Simulation summary

Compound, Case, Method, Result
"layered hexagonal ZnO co-doped with 16.7 cat% Li and 16.7 cat% B, held flat", "relaxed lattice parameters and positions (zero stress), one Zn32Li8B8O48 SQS, no configurational averaging", r2SCAN+rVV10, effective number of nearest neighbors of Zn 3.8; mean bond distance of Zn to its bonded neighbours 1.978 Å; effective number of nearest neighbors of Li 3.6; mean bond distance of Li to its bonded neighbours 1.956 Å; effective number of nearest neighbors of B 3.1; mean bond distance of B to its bonded neighbours 1.407 Å
zinc blende Zn0.67Mg0.33O with Y on 8.33% of the cation sites and compensating vacancies on 4.17% of the cation sites, "stress-free, one quasi-random Zn26Mg16Y4O48 cell", r2SCAN+rVV10, effective number of nearest neighbors of Zn 4.0; mean bond distance of Zn to its bonded neighbours 1.971 Å; effective number of nearest neighbors of Mg 4.0; mean bond distance of Mg to its bonded neighbours 1.963 Å; effective number of nearest neighbors of Y 4.5; mean bond distance of Y to its bonded neighbours 2.197 Å
"indium-doped zinc blende ZnO, 4.17% of cation sites, with vacancy compensation on 2.08% of cation sites", "relaxed lattice parameters and positions (zero stress), one Zn45In2O48 SQS, no configurational averaging", r2SCAN+rVV10, effective number of nearest neighbors of Zn 4.0; mean bond distance of Zn to its bonded neighbours 1.965 Å; effective number of nearest neighbors of In 3.9; mean bond distance of In to its bonded neighbours 2.056 Å; effective number of nearest neighbors of O 3.9; mean bond distance of O to its bonded neighbours 1.969 Å
"Be-substituted ZnO in the zinc blende structure, with a Be cation site fraction of 33.3%", "relaxed lattice parameters and positions (zero stress), one Zn32Be16O48 SQS, no configurational averaging", r2SCAN+rVV10, effective number of nearest neighbors of Zn 4.0; mean bond distance of Zn to its bonded neighbours 1.953 Å; effective number of nearest neighbors of Be 4.0; mean bond distance of Be to its bonded neighbours 1.684 Å; effective number of nearest neighbors of O 3.4; mean bond distance of O to its bonded neighbours 1.811 Å
cation-deficient rocksalt ZnO with 2.08% Ti and 2.08% compensating vacancies on the cation sublattice, "relaxed lattice parameters and positions (zero stress), one Zn46TiO48 SQS, no configurational averaging", r2SCAN+rVV10, effective number of nearest neighbors of Zn 5.9; mean bond distance of Zn to its bonded neighbours 2.124 Å; effective number of nearest neighbors of Ti 6.0; mean bond distance of Ti to its bonded neighbours 1.975 Å; effective number of nearest neighbors of O 5.8; mean bond distance of O to its bonded neighbours 2.120 Å
"ZnO (wurtzite), Mg content 33.3% of cation sites", "(0001) thin film under +1% biaxial strain, one quasirandom Zn32Mg16O48 supercell", r2SCAN+rVV10, effective number of nearest neighbors of Zn 4.0; mean bond distance of Zn to its bonded neighbours 1.978 Å; effective number of nearest neighbors of Mg 4.0; mean bond distance of Mg to its bonded neighbours 1.968 Å; effective number of nearest neighbors of O 4.0; mean bond distance of O to its bonded neighbours 1.974 Å
tetragonal (P42/nmc) ZrO2 with Zn on 6.25% of the cation sites and compensating vacancies on 3.12% of the O sites, "stress-free, one quasi-random Zr30Zn2O62 cell", r2SCAN+rVV10, effective number of nearest neighbors of Zn 3.9; mean bond distance of Zn to its bonded neighbours 2.003 Å; effective number of nearest neighbors of Zr 6.6; mean bond distance of Zr to its bonded neighbours 2.151 Å; effective number of nearest neighbors of O 3.4; mean bond distance of O to its bonded neighbours 2.145 Å
planar-constrained hexagonal h-ZnO with 8.33% of the cations replaced by Ca, "relaxed lattice parameters and positions (zero stress), one Zn44Ca4O48 SQS, no configurational averaging", r2SCAN+rVV10, effective number of nearest neighbors of Zn 4.4; mean bond distance of Zn to its bonded neighbours 2.028 Å; effective number of nearest neighbors of Ca 4.9; mean bond distance of Ca to its bonded neighbours 2.225 Å; effective number of nearest neighbors of O 4.4; mean bond distance of O to its bonded neighbours 2.039 Å
zinc blende Zn0.67Mg0.33O with uncompensated vacancies on 6.25% of the O sites, "relaxed lattice parameters and positions (zero stress), one Zn32Mg16O45 SQS, no configurational averaging", r2SCAN+rVV10, effective number of nearest neighbors of Zn 3.6; mean bond distance of Zn to its bonded neighbours 1.973 Å; effective number of nearest neighbors of Mg 4.0; mean bond distance of Mg to its bonded neighbours 1.956 Å; effective number of nearest neighbors of O 4.0; mean bond distance of O to its bonded neighbours 1.966 Å
"Cd-substituted ZnO in the zinc blende structure, with a Cd cation site fraction of 33.3%", "relaxed lattice parameters and positions (zero stress), one Zn32Cd16O48 SQS, no configurational averaging", r2SCAN+rVV10, effective number of nearest neighbors of Zn 4.0; mean bond distance of Zn to its bonded neighbours 1.972 Å; effective number of nearest neighbors of Cd 4.0; mean bond distance of Cd to its bonded neighbours 2.178 Å; effective number of nearest neighbors of O 3.8; mean bond distance of O to its bonded neighbours 2.018 Å